DFT results

PbSi3Ge4 (space group No. 156)
functional: PET-MAD-S 1.6 (machine-learned potential)
formation energy: 0.14 eV per atom

CuInS (space group No. 28)
functional: rVV10
formation energy: -0.19 eV per atom

Zr2Al3C4 (space group P63/mmc)
functional: LAK
remark: doubtful: it includes the strain energy of another functional's geometry
formation energy: -0.59 eV per atom

Cu7Ni (space group No. 65)
functional: LDA
remark: doubtful: it includes the strain energy of another functional's geometry
formation energy: 0.05 eV per atom

AlAuLa (space group No. 194)
functional: PBE
formation energy: -0.71 eV per atom

SnSi2 (space group No. 156)
functional: LDA
formation energy: 0.16 eV per atom

Hf4C3N (space group Cmmm)
functional: PBE
remark: doubtful: it includes the strain energy of another functional's geometry
formation energy: -1.28 eV per atom

In2GaN3 (space group No. 156)
functional: WC
remark: doubtful: it includes the strain energy of another functional's geometry
formation energy: -0.27 eV per atom

NiZr6Te2 (space group No. 189)
functional: SevenNet-0 (machine-learned potential)
formation energy: -0.59 eV per atom

In2BAlAs4 (space group No. 156)
functional: PBEsol
formation energy: 0.04 eV per atom

SiZrO4 (space group P-4m2)
functional: PBE
formation energy: -2.56 eV per atom
lab value: SiZrO4 (zircon, I41/amd): formation enthalpy = -2033.4 kJ/mol, or -3.5125 eV/atom (298 K)

TiSnPb2O6 (space group No. 99)
functional: r²SCAN+rVV10
formation energy: -2.13 eV per atom

Al2CoTa (space group No. 123)
functional: PBEsol
formation energy: -0.27 eV per atom

ordered AlP0.5As0.5 (space group No. 160)
functional: r2SCAN
formation energy: -0.69 eV per atom

Pt3RhO8 (space group No. 10)
functional: MACE-MPA-0 (machine-learned potential)
formation energy: -0.70 eV per atom

BAl3N4 (space group P3m1)
functional: LDA
remark: doubtful: it includes the strain energy of another functional's geometry
formation energy: -1.67 eV per atom

TaHfC2 (space group No. 123)
functional: AM05
formation energy: -0.85 eV per atom

Hg2CdTe3 (space group No. 5)
functional: AM05
remark: doubtful: it includes the strain energy of another functional's geometry
formation energy: -0.18 eV per atom

Ru2WTi (space group No. 123)
functional: PBE
formation energy: -0.27 eV per atom

AgAl (space group No. 123)
functional: PET-OMAD-S (machine-learned potential)
formation energy: -0.03 eV per atom

WSn2S6 (space group P-3m1)
functional: rVV10
formation energy: -0.46 eV per atom

ordered NaMg0.5Hg0.5 (space group No. 194)
functional: PET-MAD-S 1.6 (machine-learned potential)
formation energy: -0.11 eV per atom

AlGd3MgS7 (space group No. 173)
functional: PBE+U
formation energy: -2.04 eV per atom

Al9NbTaTi (space group No. 42)
functional: PBE
formation energy: -0.39 eV per atom

ordered Ga0.5Al0.5Sb (space group No. 216)
functional: LDA
formation energy: -0.13 eV per atom

NbBiBa2O6 (space group No. 225)
functional: LDA
formation energy: -2.83 eV per atom

Mg3Zn2O5 (space group R-3m)
functional: SevenNet-l3i5 (machine-learned potential)
formation energy: -2.14 eV per atom

Ca2In2O5 (space group I4/mmm)
functional: PBE
remark: doubtful: it includes the strain energy of another functional's geometry
formation energy: -1.69 eV per atom

SbNbC2 (space group No. 186)
functional: r2SCAN
remark: doubtful: it includes the strain energy of another functional's geometry
formation energy: 0.60 eV per atom

Cd3S2Se (space group No. 146)
functional: PET-MAD-S 1.6+D3(BJ) (machine-learned potential)
formation energy: -0.82 eV per atom

PtSi5C5Sn (space group No. 156)
functional: MACE-MPA-0 (machine-learned potential)
formation energy: -0.03 eV per atom

CuMg2Ge (space group No. 216)
functional: rSCAN
formation energy: 0.12 eV per atom